Calculated properties

Formula	Space group	System	Theory	Result
tetragonal IrCuGa₂	P4/mmm	using the IrCuAl₂ cell parameters	DFT (PBE)	electronic density of states near the Fermi level (within about 0.2 eV) 0.328 states/eV per atom; mean magnitude of the group velocity on the Fermi surface 5.379 10⁵ m/s
zinc blende CdTe	F4̄3m	at a pressure of 3 GPa	DFT (PBEsol)	optical anisotropy Δn (n_e − n_o) 0.000
tetragonal TiVC₂	P4/mmm	-	DFT (PBEsol)	K_0 295 GPa
trigonal AlBN₂	P3m1	-2.25% axial strain in the [11̄00] direction	GW (G0W0@PBE)	calculated direct gap E_g,dir 6.649 eV
B2 CsBr	-	at a pressure of 4 GPa	r2SCAN+D3(BJ)	CBM effective mass 0.48 m_0
rhombohedral Ca₂PI	R3̄m	-	DFT (LDA)	hole effective mass (harmonic mean over directions) 0.628 m_0
cubic TaWCu₂	Fm3̄m	-	DFT (PBEsol)	V/N 14 Å3/atom
tetragonal BaNi₂P₂	I4/mmm	-	DFT (PBEsol)	c-axis resistivity–mean free path product 18.69 10⁻¹⁶ Ω m²